First-principles data

Crystal & Method & Interfacial separation [Å] \\
\hline
BaO-terminated cubic perovskite-structured barium zirconate (001) with a ruthenium aluminide (110) overlayer & r²SCAN+rVV10 & 2.51 \\
zircon-structured hafnium silicate (100) with a calcium(001) overlayer & r²SCAN+rVV10 & 1.47 \\
fluorite-structured cadmium fluoride (111) with a tin(100) overlayer & r²SCAN+rVV10 & 2.50 \\
scheelite-structured barium tungstate (101) with a palladium(111) overlayer & r²SCAN+rVV10 & 2.32 \\